Simulation summary

| Formula | System | Functional | Remark | Result |
|---|---|---|---|---|
| amorphous Ga-Zn oxide (Ga:Zn = 1:1) | O atom (bonded to 2 Ga and 1 Zn; 3.07 Å from the defect) at an O vacancy (charge 0; the missing O was bonded to 2 Ga and 1 Zn; nearest metals Ga at 1.2 Å, Ga at 1.7 Å, Zn at 2.7 Å, Ga at 3.1 Å and Zn at 3.3 Å) | HSE06 on r2SCAN geometries | such values missed their lab check; a learned potential made the glass | quadrupole coupling C_Q of ¹⁷O 4.97 MHz |
| amorphous In-Ga-Zn oxide (In:Ga:Zn = 3:1:1) | O atom (bonded to 2 In and 1 Ga; 3.18 Å from the defect) at an O vacancy (charge +2; the missing O was bonded to 4 In; nearest metals In at 2.2 Å, In at 2.6 Å, In at 2.7 Å, In at 3.1 Å and In at 3.6 Å) | HSE06 on r2SCAN geometries | such values missed their lab check; a learned potential made the glass | quadrupole coupling C_Q of ¹⁷O 5.47 MHz |
| a-In–Ga–Zn–O with cation ratio In:Ga:Zn = 2:1:2 | O atom (bonded to 1 In, 1 Ga and 2 Zn; to 1 Ga and 2 Zn without the defect; 2.81 Å from the defect) at interstitial H (charge -1; as H on metal; nearest metals Zn at 1.6 Å, Ga at 2.9 Å, In at 3.0 Å, Zn at 3.0 Å and In at 3.5 Å) | r2SCAN | such values missed their lab check; a learned potential made the glass; usually not the lowest form at this charge | quadrupole coupling C_Q of ¹⁷O -2.49 MHz; field-gradient asymmetry η 0.47 |
| amorphous indium gallium oxide with an atomic In:Ga ratio of 1:2 | O atom (bonded to 1 In and 2 Ga at 1.88 to 2.18 Å), quenched sample no. 4, free of defects | LAK on r2SCAN geometries | such values missed their lab check; a learned potential made the glass | quadrupole coupling C_Q of ¹⁷O 5.29 MHz |
| amorphous indium gallium oxide with an atomic In:Ga ratio of 1:5 | O atom (neighbours Ga at 1.88 Å (which has 3 O), Ga at 1.92 Å (5 O), Ga at 1.93 Å (5 O); 2.91 Å from the defect) at an O vacancy with one H 2.8 Å away (charge -1; as H on metal; the missing O was bonded to 3 Ga; the metals nearest to the vacant site are Ga at 1.5 Å, Ga at 1.7 Å, Ga at 2.2 Å, Ga at 3.2 Å and Ga at 3.3 Å) | LAK on r2SCAN geometries | such values missed their lab check; a learned potential made the glass; metals trap two of the electrons, and in HSE06 such forms are almost never as stable as charge +1 | quadrupole coupling C_Q of ¹⁷O 4.86 MHz; field-gradient asymmetry η 0.12 |
| a-In–Ga–Zn–O with cation ratio In:Ga:Zn = 1:2:1 | O atom (bonded to 1 In and 2 Ga; 2.82 Å from the defect) at an O vacancy holding one H (charge -1; as H on metal; the missing O was bonded to 1 In, 1 Ga and 1 Zn; nearest metals Zn at 1.7 Å, Ga at 1.9 Å, In at 2.6 Å, Ga at 3.0 Å and Ga at 3.4 Å) | r2SCAN | such values missed their lab check; a learned potential made the glass; it may ionize in a larger cell; metals trap two of the electrons, and in HSE06 such forms are almost never as stable as charge +1 | quadrupole coupling C_Q of ¹⁷O 5.31 MHz; field-gradient asymmetry η 0.51 |
| a-In–Ga–Zn–O with cation ratio In:Ga:Zn = 5:1:3 | O atom (of a hydroxyl; neighbours Ga at 1.91 Å (which has 5 O), Zn at 2.00 Å (4 O), Zn at 2.10 Å (5 O); H at 1.102 Å; 1.1 Å from the defect) at interstitial H (charge -1; as a hydroxyl; nearest metals Ga at 2.3 Å, Zn at 2.4 Å, In at 2.7 Å, Zn at 2.8 Å and In at 2.9 Å) | HSE06 on r2SCAN geometries | such values missed their lab check; a learned potential made the glass; it may ionize in a larger cell; metals trap two of the electrons, and in HSE06 such forms are almost never as stable as charge +1; includes a lasting rearrangement of the glass | quadrupole coupling C_Q of ¹⁷O 3.01 MHz; field-gradient asymmetry η 0.18 |
| amorphous In-Zn oxide (In:Zn = 1:3) | O atom (bonded to 5 Zn; 2.94 Å from the defect) at interstitial H (charge -1; as H on metal; nearest metals Zn at 1.6 Å, In at 1.9 Å, Zn at 2.7 Å, Zn at 3.0 Å and Zn at 3.1 Å) | LAK on r2SCAN geometries | such values missed their lab check; a learned potential made the glass; usually not the lowest form at this charge | quadrupole coupling C_Q of ¹⁷O 2.28 MHz |
| amorphous In-Ga-Zn oxide (In:Ga:Zn = 1:3:6) | O atom (bonded to 1 In, 1 Ga and 1 Zn; 3.36 Å from the defect) at an O vacancy (charge +2; the missing O was bonded to 2 Ga and 1 Zn; nearest metals Ga at 1.6 Å, Ga at 2.0 Å, Zn at 2.4 Å, Ga at 3.3 Å and Zn at 3.3 Å) | HSE06 on r2SCAN geometries | such values missed their lab check; a learned potential made the glass; includes a lasting rearrangement of the glass | quadrupole coupling C_Q of ¹⁷O 4.30 MHz |
| amorphous Ga-Zn oxide (Ga:Zn = 2:1) | O atom (bonded to 2 Ga and 1 Zn at 1.80 to 2.17 Å), defect-free, quenched sample 5 | LAK on r2SCAN geometries | such values missed their lab check; a learned potential made the glass | quadrupole coupling C_Q of ¹⁷O 3.75 MHz |
| a-In–Ga–Zn–O with cation ratio In:Ga:Zn = 3:2:1 | O atom (bonded to 3 In and 1 Ga; 3.45 Å from the defect) at interstitial H (charge +1; as a hydroxyl; nearest metals Ga at 2.4 Å, In at 2.6 Å, Ga at 2.7 Å, Ga at 2.7 Å and In at 3.2 Å) | HSE06 on r2SCAN geometries | such values missed their lab check; a learned potential made the glass | quadrupole coupling C_Q of ¹⁷O 3.02 MHz |
| amorphous gallium zinc oxide with an atomic Ga:Zn ratio of 1:5 | O atom (bonded to 4 Zn; 2.88 Å from the defect) at an O vacancy holding two H (charge +2; as one H on metal and a hydroxyl; the missing O was bonded to 2 Ga and 1 Zn; nearest metals Ga at 1.7 Å, Zn at 2.0 Å, Ga at 2.9 Å, Zn at 3.0 Å and Ga at 3.3 Å) | r2SCAN | such values missed their lab check; a learned potential made the glass | quadrupole coupling C_Q of ¹⁷O 2.57 MHz; field-gradient asymmetry η 0.54 |
| amorphous indium gallium oxide with an atomic In:Ga ratio of 1:1 | O atom (bonded to 3 In at 2.05 to 2.12 Å), quenched sample no. 5, free of defects | r2SCAN with semicore states | such values missed their lab check; a learned potential made the glass | quadrupole coupling C_Q of ¹⁷O 4.54 MHz |
| a-In–Ga–Zn–O with cation ratio In:Ga:Zn = 2:3:1 | O atom (bonded to 3 In and 1 Zn; to 2 In and 1 Zn without the defect; 3.17 Å from the defect) at an O vacancy holding one H (charge -1; as H on metal; the missing O was bonded to 1 In, 2 Ga and 1 Zn; nearest metals Ga at 1.6 Å, Ga at 1.8 Å, Zn at 2.5 Å, In at 2.8 Å and Ga at 3.3 Å) | HSE06 on r2SCAN geometries | such values missed their lab check; a learned potential made the glass; metals trap two of the electrons, and in HSE06 such forms are almost never as stable as charge +1 | quadrupole coupling C_Q of ¹⁷O 2.91 MHz |
| a-In–Ga–Zn–O with cation ratio In:Ga:Zn = 10:1:1 | O atom (bonded to 3 In and 1 Ga; 2.98 Å from the defect) at interstitial H (charge +1; as a hydroxyl; nearest metals In at 2.4 Å, In at 2.6 Å, In at 2.7 Å, In at 2.8 Å and In at 3.1 Å) | HSE06 on r2SCAN geometries | such values missed their lab check; a learned potential made the glass | quadrupole coupling C_Q of ¹⁷O -2.81 MHz |
| amorphous In-Ga-Zn oxide (In:Ga:Zn = 1:1:4) | O atom (bonded to 1 In, 1 Ga and 1 Zn; 3.84 Å from the defect) at an O vacancy with one H 2.1 Å away (charge -1; as H on metal; the missing O was bonded to 1 Ga and 2 Zn; the metals nearest to the vacant site are Ga at 1.5 Å, Zn at 1.6 Å, Zn at 1.9 Å, Ga at 3.3 Å and Zn at 3.4 Å) | r2SCAN | such values missed their lab check; a learned potential made the glass; it may ionize in a larger cell; metals trap two of the electrons, and in HSE06 such forms are almost never as stable as charge +1 | quadrupole coupling C_Q of ¹⁷O 5.23 MHz; field-gradient asymmetry η 0.38 |
| amorphous In-Ga-Zn oxide (In:Ga:Zn = 1:4:1) | O atom (bonded to 3 Ga; 2.95 Å from the defect) at interstitial H (charge +1; as a hydroxyl; nearest metals Ga at 2.4 Å, Ga at 2.4 Å, Ga at 2.8 Å, Zn at 2.9 Å and Ga at 3.0 Å) | HSE06 on r2SCAN geometries | such values missed their lab check; a learned potential made the glass | quadrupole coupling C_Q of ¹⁷O 6.98 MHz |
| amorphous indium gallium oxide with an atomic In:Ga ratio of 3:1 | O atom (bonded to 4 In at 2.15 to 2.26 Å), quenched sample no. 5, free of defects | r2SCAN with semicore states | such values missed their lab check; a learned potential made the glass | quadrupole coupling C_Q of ¹⁷O 1.80 MHz |
| amorphous indium zinc oxide with an atomic In:Zn ratio of 1:5 | O atom (bonded to 4 Zn; 3.83 Å from the defect) at an O vacancy (charge +2; the missing O was bonded to 4 Zn; nearest metals Zn at 2.1 Å, Zn at 2.4 Å, Zn at 2.5 Å, Zn at 3.1 Å and Zn at 3.2 Å) | HSE06 on r2SCAN geometries | such values missed their lab check; a learned potential made the glass; includes a lasting rearrangement of the glass | quadrupole coupling C_Q of ¹⁷O 1.24 MHz |
| amorphous indium zinc oxide with an atomic In:Zn ratio of 5:1 | O atom (neighbours In at 2.08 Å (which has 5 O), In at 2.12 Å (5 O), In at 2.21 Å (6 O), Zn at 2.25 Å (5 O); 3.72 Å from the defect) at an O vacancy holding two H (charge 0; as two H on metals; the missing O was bonded to 3 In; nearest metals In at 1.8 Å, In at 2.3 Å, In at 2.4 Å, In at 3.1 Å and In at 3.3 Å) | LAK on r2SCAN geometries | such values missed their lab check; a learned potential made the glass | quadrupole coupling C_Q of ¹⁷O 4.09 MHz; field-gradient asymmetry η 0.40 |
| a-In–Ga–Zn–O with cation ratio In:Ga:Zn = 3:1:2 | O atom (bonded to 2 In and 2 Zn; 3.04 Å from the defect) at an O vacancy holding one H (charge -1; as H on metal; the missing O was bonded to 1 In, 1 Ga and 2 Zn; nearest metals Ga at 2.0 Å, Zn at 2.1 Å, Zn at 2.1 Å, In at 2.5 Å and Ga at 3.3 Å) | r2SCAN | such values missed their lab check; a learned potential made the glass; it may ionize in a larger cell; metals trap two of the electrons, and in HSE06 such forms are almost never as stable as charge +1 | quadrupole coupling C_Q of ¹⁷O -1.67 MHz; field-gradient asymmetry η 0.74 |
| amorphous indium zinc oxide with an atomic In:Zn ratio of 2:1 | O atom (bonded to 3 In and 1 Zn; 2.91 Å from the defect) at an O vacancy holding two H (charge 0; as two H on metals; the missing O was bonded to 4 In; nearest metals In at 1.7 Å, In at 2.4 Å, In at 2.4 Å, In at 2.8 Å and Zn at 3.7 Å) | LAK on r2SCAN geometries | such values missed their lab check; a learned potential made the glass; includes a lasting rearrangement of the glass | quadrupole coupling C_Q of ¹⁷O 2.74 MHz |
| InGaZnO4 with an amorphous structure | O atom (bonded to 2 In and 1 Ga; 3.43 Å from the defect) at interstitial H (charge +1; as a hydroxyl; nearest metals Ga at 2.5 Å, Ga at 2.5 Å, In at 2.8 Å, In at 2.8 Å and Ga at 3.2 Å) | r2SCAN | such values missed their lab check; a learned potential made the glass; includes a lasting rearrangement of the glass | quadrupole coupling C_Q of ¹⁷O 5.08 MHz; field-gradient asymmetry η 0.55 |
| amorphous gallium zinc oxide with an atomic Ga:Zn ratio of 1:2 | O atom (bonded to 1 Ga and 3 Zn; 3.06 Å from the defect) at an O vacancy holding one H (charge -1; as H on metal; the missing O was bonded to 1 Ga and 2 Zn; nearest metals Zn at 1.3 Å, Zn at 2.0 Å, Ga at 2.7 Å, Ga at 3.2 Å and Ga at 3.4 Å) | HSE06 on r2SCAN geometries | such values missed their lab check; a learned potential made the glass; metals trap two of the electrons, and in HSE06 such forms are almost never as stable as charge +1; the sign means little, as η is near 1 | quadrupole coupling C_Q of ¹⁷O -1.16 MHz |
| a-In–Ga–Zn–O with cation ratio In:Ga:Zn = 1:3:2 | O atom (bonded to 1 In, 1 Ga and 1 Zn; to 1 In, 2 Ga and 1 Zn without the defect; 1.59 Å from the defect) at an O vacancy (charge +2; the missing O was bonded to 1 In, 2 Ga and 1 Zn; nearest metals In at 2.1 Å, Zn at 2.3 Å, Ga at 2.4 Å, Ga at 2.4 Å and In at 2.8 Å) | r2SCAN | such values missed their lab check; a learned potential made the glass | quadrupole coupling C_Q of ¹⁷O 4.56 MHz; field-gradient asymmetry η 0.67 |
| a-In–Ga–Zn–O with cation ratio In:Ga:Zn = 2:1:3 | O atom (bonded to 4 Zn at 1.93 to 2.04 Å), quenched sample no. 7, free of defects | LAK on r2SCAN geometries | such values missed their lab check; a learned potential made the glass | quadrupole coupling C_Q of ¹⁷O -2.43 MHz |
| a-In–Ga–Zn–O with cation ratio In:Ga:Zn = 2:1:1 | O atom (bonded to 2 In and 1 Ga; 3.76 Å from the defect) at interstitial H (charge -1; as H on metal; nearest metals In at 1.8 Å, Ga at 1.9 Å, Ga at 2.7 Å, Ga at 3.2 Å and In at 3.2 Å) | HSE06 on r2SCAN geometries | such values missed their lab check; a learned potential made the glass; the structure isn't a minimum in HSE06; usually not the lowest form at this charge; includes a lasting rearrangement of the glass | quadrupole coupling C_Q of ¹⁷O 4.71 MHz |
| amorphous gallium zinc oxide with an atomic Ga:Zn ratio of 5:1 | O atom (neighbours Ga at 1.80 Å (which has 4 O), Ga at 1.84 Å (3 O); 2.34 Å from the defect) at an O vacancy (charge 0; the missing O was bonded to 3 Ga; nearest metals Ga at 1.2 Å, Ga at 1.7 Å, Ga at 2.6 Å, Ga at 3.1 Å and Ga at 3.1 Å) | r2SCAN | such values missed their lab check; a learned potential made the glass; includes a lasting rearrangement of the glass | quadrupole coupling C_Q of ¹⁷O 5.35 MHz; field-gradient asymmetry η 0.77 |
| amorphous indium gallium oxide with an atomic In:Ga ratio of 2:1 | O atom (bonded to 2 In and 1 Ga at 1.81 to 2.20 Å), quenched sample no. 5, free of defects | r2SCAN with semicore states | such values missed their lab check; a learned potential made the glass | quadrupole coupling C_Q of ¹⁷O 5.48 MHz |
| amorphous Ga2O3 | O atom (bonded to 3 Ga; 3.39 Å from the defect) at interstitial H (charge +1; as a hydroxyl; nearest metals Ga at 2.5 Å, Ga at 2.5 Å, Ga at 2.7 Å, Ga at 2.9 Å and Ga at 3.1 Å) | LAK on r2SCAN geometries | such values missed their lab check; a learned potential made the glass | quadrupole coupling C_Q of ¹⁷O 5.31 MHz |
| a-In–Ga–Zn–O with cation ratio In:Ga:Zn = 5:1:6 | O atom (bonded to 1 Ga and 2 Zn; 2.92 Å from the defect) at an O vacancy holding one H (charge +1; as H on metal; the missing O was bonded to 3 In and 1 Ga; nearest metals Ga at 1.7 Å, In at 2.4 Å, In at 2.4 Å, In at 2.8 Å and Zn at 3.5 Å) | LAK on r2SCAN geometries | such values missed their lab check; a learned potential made the glass | quadrupole coupling C_Q of ¹⁷O 4.88 MHz |